Computed values

Q: What does r2SCAN with HSE06 band edges give for a Mg-on-Al substitution (Mg_Al) in InAlN2 (indium aluminum nitride) (Pmc21, no. 26) (equilibrated with the crystal's decomposition phases) (remark: further charges may be stable)?
A: The formation energy with the Fermi level at midgap is 0.96 eV.

Task: estimate the r2SCAN meta-GGA result for the (103) facet of DyCu2Ge2 (dysprosium copper germanide) (I4/mmm, no. 139) (terminated by Cu over Ge).
Answer: mean in-plane tensile surface stress 0.4 N/m

Q: What does HSE06 hybrid DFT give for Cl on O's site next to Mg on Cu's site in Cu2O (Pn-3m) (remark: Cl_O–Mg_Cu can rearrange into a lower defect)?
A: The association energy for Fermi energy at the valence band edge (isolated defects minus complex) is -0.19 eV.

Task: estimate the r2SCAN meta-GGA result for wurtzstannite Cu2HgGeS4.
Answer: convex hull distance ΔE_hull 1 meV per atom, E_coh 3.37 eV atom⁻¹, calculated density 5.51 g/cm^3 and formation energy per atom including spin-orbit coupling -0.379 eV atom⁻¹
Measurements on Cu2HgGeS4 (Pmn21) find a density of 5.526 g/cm³ (wurtz-stannite, 300 K, X-ray).

Q: What does r2SCAN with HSE06 band edges give for the H interstitial (H_i) in strontium indate (Pnma, no. 62)?
A: The transition level ε(0/+1) measured from the VBM is 3.44 eV and the donor ionization energy (0/+1) is 0.02 eV.

Q: What does r2SCAN meta-GGA give for a neutral Sr vacancy defect (Vac_Sr) in intermetallic Sr11In3Al4 (Fm-3m, no. 225) (4a position, fractional coordinates 0, 0, 0, strontium-rich environment)?
A: The formation energy E_f is 0.25 eV.

Q: What does r2SCAN meta-GGA give for the (101) surface of B19 TiPt (Pmma) (ending in Ti over Pt)?
A: The mean in-plane tensile surface stress is 0.5 N/m.

Task: estimate the PBE0 result for the Al-Cl pair (Al_Zr–Cl_O) in monoclinic zirconium dioxide (remark: the host may rearrange around Al_Zr–Cl_O(+4)).
Answer: transition level ε(0/+4) measured from the VBM 1.09 eV

Q: What does HSE06 hybrid DFT give for the La-Sc pair (La_Hf–Sc_Hf) in monoclinic hafnia (P21/c, no. 14) (remark: the host may rearrange around La_Hf–Sc_Hf(+1); a lower state of La_Hf–Sc_Hf(+1) may be missing; the host may rearrange around La_Hf(+2); the host may rearrange around Sc_Hf(+1))?
A: The association energy for Fermi level at the host's own trapped hole's level (isolated defects minus complex) is 1.31 eV.

Task: estimate the r2SCAN meta-GGA result for a self-trapped hole in β-PtO2 (Pnnm) (remark: no self-trapped carrier was found).
Answer: self-trapping energy EST 0.00 eV

Task: estimate the r2SCAN meta-GGA result for the (110) facet of Sr3Cu2O5 (strontium copper oxide) (Immm, no. 71) (terminated by Sr3Cu2O3 over 2 O, from the bulk band edges).
Answer: conduction band minimum below the vacuum level 2.44 eV

Task: estimate the DD-RSH-CAM result for a Si-on-Ga substitution (Si_Ga) in CdGaAsS (R3m, no. 160).
Answer: transition level ε(0/+1) measured from the VBM 1.63 eV and donor ionization energy (0/+1) 0.00 eV

Task: estimate the r2SCAN+rVV10 result for the (001) facet of Rb2GeS3 (C2/m, no. 12) (terminated by S over Rb, from the bulk band edges).
Answer: IP 5.18 eV

Task: estimate the r2SCAN+rVV10 with HSE06 band edges result for a Te-on-Bi substitution (Te_Bi) in intermetallic CaAgBi (P63mc, no. 186) (under the most favorable growth conditions for the defect).
Answer: E_f(q = +1, EF = E_VBM) 1.60 eV and E_f(q = 0, EF = E_VBM) 1.72 eV

Task: estimate the r2SCAN with HSE06 band edges result for interstitial H in Cu2B2SeS3 (C2) (in the growth that favours it most).
Answer: formation energy with the Fermi level at midgap 1.87 eV

Q: What does r2SCAN meta-GGA give for the (001) surface of TiPt5Ga (P4/mmm) (ending in half a plane of Ga over 2 Pt)?
A: The surface formation energy is 1.79 J m-2.